DFT results

evGW0@r2SCAN run on Zn₂GeSiN₄ (I4̄2m) finished: computed lowest direct bandgap = 3.619 eV